Simulation summary

diamond-cubic Ge (space group Fd-3m), W on Ge's site, net spin 2 μB at charge 0 and 1 μB at charge -1
functional: HSE
remark: the spin is unsure; such values missed their lab check
emission width at 0 K (hole capture at charge -1): 0.08 eV

amorphous SnO2, one He atom
functional: rev-vdW-DF2 on r2SCAN+rVV10 geometries
remark: not checked against measurements; a learned potential made the glass
barrier to permeation (highest point of the easiest path through the glass, relative to the free gas, median over 5 cells): 1.66 eV
barrier to diffusion (highest point of the easiest path through the glass, relative to the lowest site, median over 5 cells): 1.43 eV